DFT results

Calculations on interstitial Si in rhombohedral LaAlO3 (R-3c) with DFT-r2SCAN (remark: the spin is unsure; a lower state may be missing) yield a local magnetic moment on the Si atom in charge state +1, within its PAW sphere of 0.18 μB.